At the r2SCAN meta-GGA level, Ca2Ni3Sn [R-3m] shows a shortest Ni–Sn distance of 2.61 Å and a shortest Ca–Ni distance of 3.06 Å.

At the r2SCAN+rVV10 level, CaH2SnSr2 [#63] shows a me* of 0.27 m_e.

According to r2SCAN+rVV10, rhombohedral antimony triiodide has a m* of holes parallel to the (001) plane of 2.0 m_e and a c-axis hole effective mass of 2.7 m_e.

According to r2SCAN meta-GGA, Ag6La2Zn [#164] has a plasma energy of 4.21 eV, a square root of the mean-square Fermi velocity of 4.89 ×10⁵ m/s, a ρ0 × λ of 14.7 ×10⁻¹⁶ Ω m², a minimum unscreened plasma frequency of 4.11 eV, a largest intraband plasma frequency of 4.41 eV and a ρ × λ (best axis) of 13.7 ×10⁻¹⁶ Ω m².

According to r2SCAN meta-GGA, Ca2Pd2As [Immm] has a Re(ε) at 633 nm of 6.5 and an imaginary part of the dielectric function at 633 nm of 21.

According to r2SCAN meta-GGA, Ca2Pd3Zn [#166] has a width of the hyperbolic frequency range of 0.00 eV and an interband ε2 averaged over 800–2500 nm of 36.

At the r2SCAN meta-GGA level, Au2Mg5PdSn2 [#127] shows an unscreened free-electron (Drude) plasma energy of 5.53 eV, a minimum unscreened ħω_p over polarizations of 4.99 eV, a lowest plasmon energy of 10.42 eV, a −Re(ε)/Im(ε) at a wavelength of 633 nm of 1.5, an opaque-surface solar absorptance α_sol of 19 % and a luminous transmittance of a 10 nm thick film of 24 %.

At the r2SCAN+rVV10 level, ZrCl3 [C2/m] shows an in-plane me* of 2.2 m_e, an electron density-of-states effective mass of 8.5 m_e, a CB effective density of states at room temperature of 6.2e+20 per cm³, a spacing of the two lowest CBs of 0.34 eV, an effective mass of holes of 3.4 m_e and an in-plane effective mass of holes of 2.4 m_e.

According to r2SCAN meta-GGA, AuBa2GaZn6 [#12] has a CIELAB lightness of 81, a redness (a*) of 2, a CIELAB b* (+ yellow, − blue) of -1 and a metric chroma C*ab of 2.

At the r2SCAN meta-GGA level, Fe3Pd12Zn [#123] shows an enthalpy of formation of -0.20 eV/atom.

According to r2SCAN meta-GGA, AlCaSr [#63] has an unscreened free-electron (Drude) plasma energy of 2.79 eV, a minimum unscreened ħω_p over polarizations of 2.23 eV, a lowest plasmon energy of 9.70 eV, a −Re(ε)/Im(ε) at a wavelength of 633 nm of 0.67, an opaque-surface solar absorptance α_sol of 40 % and a luminous transmittance of a 10 nm thick film of 46 %.

According to r2SCAN+rVV10, cadmium iodide [#164] has a me* (∥ ab) of 0.46 m_e and a me* along c of 1.4 m_e.

At the r2SCAN meta-GGA level, Pt3Cu2Ga [Cmmm] shows a bulk resistivity times mean free path along the axis where the product is largest of 13.0 ×10⁻¹⁶ Ω m².

At the r2SCAN meta-GGA level, S4Sc5Se [#71] shows an unscreened free-electron (Drude) plasma energy of 5.88 eV, a minimum unscreened ħω_p over polarizations of 5.47 eV, a lowest plasmon energy of 2.75 eV, a width of the transparency window above the plasmon of 0.72 eV, a −Re(ε)/Im(ε) at a wavelength of 633 nm of 2.3 and an opaque-surface solar absorptance α_sol of 28 %.

According to r2SCAN meta-GGA, As4HfSc2Y [#10] has an unscreened free-electron (Drude) plasma energy of 4.01 eV, a lowest plasmon energy of 17.54 eV, an opaque-surface solar absorptance α_sol of 59 %, a luminous transmittance of a 10 nm thick film of 35 %, a width of the hyperbolic frequency range of 0.00 eV and an interband ε2 averaged over 800–2500 nm of 6.2.

At the r2SCAN meta-GGA level, Cu4LaY [#71] shows a mean atomic volume of 19.4 Å^3/atom.

At the r2SCAN shifted to the HSE06 gap level, AcGeO6Ru [#163] shows a calculated energy difference ΔE (absorption onset minus band gap) of 0.16 eV, a direct absorption edge (α = 10 μm⁻¹) of 3.21 eV, an optical absorption coefficient for vertical transitions at a wavelength of 589 nm of 0.00 per μm and an ideal solar cell efficiency η (thickness L = 0.5 μm, direct absorption) of 8.3 %.

At the r2SCAN meta-GGA level, calcium triphosphide [#12] shows an occupation n_3p per P atom of 3.8 and a barycentre of the filled part of the P 3p band referenced to the valence band edge Ev of -3.63 eV.

At the r2SCAN meta-GGA level, Ca2Cu5Pd5 [#47] shows an interband ε2 at 3 eV of 10 and an interband ε2 at 5 eV of 4.9.

According to r2SCAN meta-GGA, HfRhCu2 [I4/mmm] has an average Hf Bader charge of 1.67 e, an average Rh Bader charge of -1.06 e and an average Cu Bader charge of -0.31 e.

At the r2SCAN meta-GGA level, BaNiS3Sc [#2] shows an electron effective mass at 2° from [10−1] of 3.9 m_e, an effective electron mass at 23° to the a direction of 4.5 m_e and a me* at 6° from the (010) plane normal of 14 m_e.

At the r2SCAN meta-GGA level, Ba2Ga3Zn [#69] shows a width of the hyperbolic frequency range of 0.00 eV and an interband ε2 averaged over 800–2500 nm of 27.

According to r2SCAN+rVV10, C11H14BrNO3 [#4] has an enthalpy of formation of -0.21 eV/atom.

According to r2SCAN meta-GGA, AgPd2PtSc4 [#166] has an electronic DOS at the Fermi energy of 0.57 per eV per atom.

At the r2SCAN meta-GGA level, half-Heusler PtSnTh shows a me* of 0.42 m_e.

At the r2SCAN meta-GGA level, Sr2RhPtGa4 [Amm2] shows an average Sr Bader charge of 1.37 e, an average Rh Bader charge of -1.21 e, an average Pt Bader charge of -1.53 e and an average Ga Bader charge of 0.00 e.

At the r2SCAN+U level, Cl5Cs2FU [#8] shows a mean atomic volume of 33.8 Å^3/atom.

According to r2SCAN meta-GGA, Si2Y3Zn3 [#63] has an elastic stiffness C11 of 165 GPa, an elastic stiffness C12 of 56.7 GPa, an elastic stiffness C13 of 52.3 GPa, an elastic stiffness C22 of 137 GPa, an elastic stiffness C23 of 40.8 GPa and an elastic stiffness C33 of 132 GPa.

According to r2SCAN+SOC, tin monoxide [#57] has an electronic band gap at the r2SCAN+SOC level of 1.91 eV. Experiment gives SnO (P4/nmm) a band gap of 0.7 eV (indirect, optical absorption).

According to r2SCAN+U, BiCo2F9 [#5] has a bulk modulus K of 24 GPa.

At the r2SCAN meta-GGA level, AlGaO8P2 [#5] shows an Eg (r2SCAN, no SOC) of 5.75 eV.

At the r2SCAN+rVV10 level, H3NdO9S2 [#14] shows a c-axis hole effective mass of 6.2 m_e and a hole effective mass along [010] of 46 m_e.